Calculated properties

With DFT (LDA), we obtain for the (100) surface plane of scandium iron arsenide (ScFe₄As₂) [P4₂/mnm, #136] (3.5 Å thick) a density of states within about 0.2 eV of the Fermi level of 0.782 states/eV per atom, a spin polarisation near the Fermi level of 10.07 % and a largest spin moment on one atom of 2.751 μB.
Calculations on Y₄RuCu₃ intermetallic [P4/mmm, #123] with r²SCAN+SOC yield a density of states within about 0.2 eV of the Fermi level of 0.631 states/eV per atom.
With optPBE-vdW, we obtain for a (100) film of Rh5Ge3 (about 14 Å thick, with Pt for the outermost Rh) a density of states within about 0.2 eV of the Fermi level of 0.628 states/eV per atom.
Calculations on the (101) surface plane of strontium tin phosphide (Sr₄SnP) [P4/mmm, #123] (8.7 Å thick) with DFT (r2SCAN) yield a density of states within about 0.2 eV of the Fermi level of 0.477 states/eV per atom.
With hybrid DFT (HSE06), we obtain for Sc₅Co₄Ga intermetallic [P4/mmm, #123] a density of states within about 0.2 eV of the Fermi level of 0.304 states/eV per atom, a spin polarisation near the Fermi level of 3.60 % and a largest spin moment on one atom of 1.561 μB.
Calculations on Pd₄Bi₃ intermetallic [I4/mmm, #139] with HSE03 yield a density of states within about 0.2 eV of the Fermi level of 0.277 states/eV per atom.
Calculations on the (010) surface plane of La₂PdNiCu intermetallic [P2₁/m, #11] (14.5 Å thick) with DFT (r2SCAN) yield a density of states within about 0.2 eV of the Fermi level of 0.707 states/eV per atom.
With rev-vdW-DF2, we obtain for the (100) surface plane of CoNiCu intermetallic [P4/nmm, #129] (4.9 Å thick) a density of states within about 0.2 eV of the Fermi level of 1.012 states/eV per atom, a spin polarisation near the Fermi level of -63.03 % and a largest spin moment on one atom of 1.813 μB.
With vdW-DF, we obtain for the (112̄0) surface plane of hafnium indium carbide (Hf₂InC) [R3m, #160] (8.2 Å thick) a density of states within about 0.2 eV of the Fermi level of 0.650 states/eV per atom.
With hybrid DFT (HSE06), we obtain for the (11-20) surface of BaCaAg2Zn2 [P-3m1] (9.3 Å film) a density of states within about 0.2 eV of the Fermi level of 0.487 states/eV per atom.
With DFT-PBEsol, we obtain for the (112̄0) surface plane of tantalum vanadium boride (TaVB₄) [P6/mmm, #191] (7.6 Å thick) a density of states within about 0.2 eV of the Fermi level of 0.317 states/eV per atom.
With OFR2, we obtain for the (100) surface plane of PdAu₃In₂ intermetallic [C2/m, #12] (12.0 Å thick) a density of states within about 0.2 eV of the Fermi level of 0.329 states/eV per atom.